ωB97M-V//ωB97X-D3(BJ) gives the gas-phase ion-pair dissociation e⁻ + ZrH₂Cl → ZrH₂⁺ + Cl⁻ + e⁻ (remark: not checked against measurements; a structure keeps a stray imaginary mode) a thermodynamic threshold energy at 0 K of 8.64 eV.
B2GP-PLYP-D3(BJ)//ωB97X-D3(BJ) gives dissociative electron ionisation of an isolated PH₂(CF₃) molecule giving neutral PH(CF₃), H⁺ and 2 outgoing electrons (remark: not checked against measurements) a thermodynamic threshold energy at 0 K of 16.98 eV.
PBE0-D3(BJ)//ωB97X-D3(BJ) gives dissociative electron ionisation of an isolated Rh(CO)(NO) molecule into Rh(NO)⁺, neutral CO and 2 outgoing electrons (remark: not checked against measurements) a thermodynamic threshold energy at 0 K of 9.96 eV.
PBE0-D3(BJ)//ωB97X-D3(BJ) predicts that the gas-phase ion-pair dissociation e⁻ + MnBr(CO)₃ → Mn(CO)₃⁺ + Br⁻ + e⁻ (remark: not checked against measurements) has a thermodynamic threshold energy at 0 K of 6.78 eV.
r2SCAN-D4//ωB97X-D3(BJ) predicts that the gas-phase dissociative ionization e⁻ + Mg(tBu)Cl → MgCl + tBu⁺ + 2 e⁻ (remark: not checked against measurements) has a thermodynamic threshold energy at 0 K of 8.46 eV.
CCSD(T)//ωB97X-D3(BJ) predicts that the gas-phase electron–HOI collision process yielding the OH⁺ fragment ion, a neutral I atom and 2 free electrons (remark: not checked against measurements) has a thermodynamic threshold energy at 0 K of 14.93 eV.
ωB97M-V//ωB97X-D3(BJ) gives the gas-phase dissociative electron attachment e⁻ + TaCl4(StBu) → TaCl4⁻ + StBu (remark: not checked against measurements; a ground state's spin is unsure) a thermodynamic threshold energy at 0 K of 0.66 eV.
r2SCAN-D4//ωB97X-D3(BJ) predicts that dissociative electron ionisation of an isolated IrF₃(NH₂) molecule giving neutral IrF₂(NH₂), F⁺ and 2 outgoing electrons (remark: not checked against measurements) has a thermodynamic threshold energy at 0 K of 21.58 eV.